DFT-LDA gives C6 Cr1 Si4 Ti1 in Pmm2, orthorhombic a density of states within about 0.4 eV of the Fermi level of 0.285 states/eV per atom and a largest spin moment on one atom of 0.000 μB.

AK13 predicts that Hf4 N4 O1 S1 in Cmmm, orthorhombic (remark: doubtful) has a mean electron mass of 0.39 m_e.

DFT (PBEsol) gives AgAlSeTe in I212121 a volume of 26.9 Å³/atom.

PET-OMAD-S+D3(BJ) (machine-learned potential) predicts that Br2 Nb1 Se2 in C2/m, monoclinic (remark: doubtful: it relaxed to a cell whose proportions differ from the given one's by over 8%; without LO-TO splitting) has a top optical phonon of 333 cm-1.

PET-OMat-S (machine-learned potential) predicts that ordered Sr0.5Ca0.5PdSi in P4mm, tetragonal has a bulk modulus of 50 GPa.

hybrid DFT (HSE06) gives infinite-layer SrCuO2 in P4/mmm, tetragonal a lowest optical phonon at the zone centre (negative if imaginary) of 150.3 cm⁻¹.

SCAN predicts that La1 P1 Ru1 in P6_3/mmc, hexagonal (remark: doubtful: the average over energy may be far from the value at the Fermi level itself, and can even change the other way) has a density of states within about 0.2 eV of the Fermi level of 0.835 states/eV per atom.

DFT (PBEsol) gives Cu2 Ge2 Y1 Zr1 in P-6m2, hexagonal a density of states within about 0.2 eV of the Fermi level of 0.342 states/eV per atom, a shear modulus (Hill average) of 69.96 GPa, a Young's modulus (Hill average) of 174.6 GPa, an elastic constant C11 of 239.9 GPa, an elastic constant C12 of 76.58 GPa and an elastic constant C13 of 78.38 GPa.